r2SCAN+rVV10 predicts that single W atom on freestanding 1T-HfS$_2$ monolayer with two S vacancies at nearest sites on opposite faces (in its adsorbed configuration) (remark: this method missed its lab check) has a distance from the sheet's mid-plane of 1.61 Å.

DFT (PBEsol) predicts that the band of the O-H stretch of hydrogen-bonded OH bonded to Si (the highest in wavenumber of 3 such; one mode per cell) at the reacting site after the step O-H* + Si(nPr)(OMe)3 → O-Si(nPr)(OMe)2* + MeOH on (101) surface of α-cristobalite SiO$_2$ with 4.9 Q³ silanols/nm² (computational cell 1.6 nm² in area) (remark: not checked against measurements; the product may have lower forms; rough, from few k-points) has an infrared intensity (per cell, summed over both in-plane directions) of 700 km/mol.

r2SCAN meta-GGA predicts that polar orthorhombic (Pca21) ZrO2 with Sc on 12.5% of the cation sites and F on 6.25% of the anion sites (stress-free, one quasi-random Zr28Sc4O60F4 cell, lowest unconstrained path found for polarization reversal in 32 formula units) (remark: not checked against measurements) has a switching barrier of 48.3 meV per formula unit.

r2SCAN on r2SCAN+rVV10 geometries predicts that one HF molecule in amorphous Si4O5N2 (remark: not checked against measurements; a learned potential made the glass; for the intact gas, which may also react with the glass; in some cells the gas reacts beyond the saddle, or one of the path's saddles is unconfirmed, so the barrier may be too low, or the top is approximate, as no saddle converged) has a barrier to permeation (highest point of the easiest path through the glass, relative to the free gas, median over 5 cells) of 0.62 eV and a barrier to diffusion (highest point of the easiest path through the glass, relative to the lowest site, median over 5 cells) of 1.06 eV.